Simulation summary

## Ga3Ca3Si2 (space group Cmcm, No. 63)
DFT (r2SCAN) results
bulk elastic modulus: 54 GPa